According to DFT-HSE06, near-interface oxygen vacancy in a-Al2O3/a-InGaZn4O7 (distance to interface 1 = 5.2 Å, in a-Al2O3, Al coordination number 3) (remark: one site in one model) has a net magnetic moment (spin only) in charge state +2 of 0.00 μ_B and a smallest Al-Al interatomic distance across the vacant site (charge state +2) of 3.04 Å.

According to DFT-HSE06, an O vacancy with added N near the interface of amorphous Al2O3 on amorphous In3GaZn2O8 (0.4 Å into the amorphous In3GaZn2O8 from interface 1) (remark: one site in one model) has a net magnetic moment (spin only) in charge state -1 of 0.00 μ_B, a shortest interatomic distance from the N atom to a bonded neighbour, Ga, charge state -1 of 1.896 Å and a q_IAO(N), charge state -1 of -1.24 e.

According to DFT-HSE06, Cu_Hf in free-standing monolayer 1T-HfS2 (remark: such sites, shapes and spins missed their lab check) has a total spin magnetisation (q = 0) of 1 μ_B, a nearest-neighbour Cu–S distance in charge state 0 of 2.21 Å, a Bader net charge on copper in charge state 0 of 0.68 e, a total spin magnetisation (q = -1) of 0.0 μ_B, a nearest-neighbour Cu–S distance in charge state -1 of 2.29 Å and a Bader net charge on copper in charge state -1 of 0.74 e.

At the DFT-HSE06 level, a Ge vacancy near the interface of SiO2 on relaxed Si0.75Ge0.25(001) (d_int = 7.9 Å in Si0.75Ge0.25 (interface #1), 1NN shell: 1 Ge, 3 Si) (remark: one site in one model) shows a net magnetic moment (spin only) in charge state +2 of 0.00 μ_B and a shortest Si-Ge internuclear distance across the vacancy with the defect in charge state +2 of 3.71 Å.

According to DFT-HSE06, near-interfacial V_O defect with one N atom added, a-SiO2 on a-InGaZnO4 (0.7 angstroms inside the InGaZnO4 (amorphous) from interface 2) (remark: one site in one model) has a net magnetic moment (spin only) in charge state +1 of 0.00 μ_B, a shortest interatomic distance from the N atom to a bonded neighbour, O, charge state +1 of 1.475 Å and a q_IAO(N), charge state +1 of -0.75 e.

According to DFT-HSE06, Co substitutional at the W site of freestanding single-layer 2H-WSe2 (remark: such sites, shapes and spins missed their lab check) has a total spin magnetisation (q = +1) of 2 μ_B, a nearest-neighbour Co–Se distance in charge state +1 of 2.42 Å, a Bader net charge on cobalt in charge state +1 of 0.62 e, a total spin magnetisation (q = 0) of 3 μ_B, a nearest-neighbour Co–Se distance in charge state 0 of 2.40 Å and a Bader net charge on cobalt in charge state 0 of 0.64 e.

According to DFT-HSE06, O replacing B next to a vacant N site in a free-standing h-BN monolayer (remark: the same atoms are lower as another defect; such sites, shapes and spins missed their lab check) has a total spin magnetisation (q = +1) of 1 μ_B, a nearest-neighbour O–N distance in charge state +1 of 1.35 Å, a Bader net charge on oxygen in charge state +1 of -0.32 e, a total spin magnetisation (q = 0) of 0.0 μ_B, a nearest-neighbour O–N distance in charge state 0 of 1.41 Å and a Bader net charge on oxygen in charge state 0 of -0.40 e.

At the DFT-HSE06 level, niobium occupying one molybdenum site in a single layer of 2H-MoS2 in vacuum with both in-plane lattice constants expanded by 2% (remark: such sites, shapes and spins missed their lab check) shows a total spin magnetisation (q = +1) of 0.0 μ_B, a nearest-neighbour Nb–S distance in charge state +1 of 2.45 Å, a Bader net charge on niobium in charge state +1 of 1.76 e, a total spin magnetisation (q = 0) of 1 μ_B, a nearest-neighbour Nb–S distance in charge state 0 of 2.45 Å and a Bader net charge on niobium in charge state 0 of 1.75 e.

According to r2SCAN+rVV10, free-standing pristine hexagonal bilayer SiO2 (in a periodic sheet of 84 atoms) has a net spin magnetic moment μ_s of 0.00 μ_B and a radius of the widest straight channel through the sheet (to the nuclei) of 2.61 Å.

At the DFT-HSE06 level, Al on In's site with added H near the interface of amorphous HfO2 on amorphous In3GaZn2O8 (3.3 Å into the amorphous In3GaZn2O8 from interface 1) (remark: one site in one model) shows a net magnetic moment (spin only) in charge state +1 of 0.00 μ_B.

According to DFT-HSE06, a Si vacancy with added 3 H near the interface of SiO2 on the polar faces of 4H-SiC (in the 4H-SiC, 3.2 Å away from interface 1 with SiO2, Si face (0001)) (remark: one site in one model) has a net magnetic moment (spin only) in charge state 0 of 1 μ_B and a largest atomic Hirshfeld spin population, on C, charge state 0 of 0.57 μ_B.

According to DFT-HSE06, a Si dangling bond back-bonded to two Si atoms and one O atom near the interface of the HfO2/nitrided SiO2/Si(001) stack (d = 0.4 Å into Si, interface 4: lower Si(001)/SiO2) (remark: one site in one model) has a net magnetic moment (spin only) in charge state -1 of 0.00 μ_B, a shortest interatomic distance from the Si atom to a bonded neighbour, O, charge state -1 of 1.712 Å and a q_IAO(Si), charge state -1 of 0.23 e.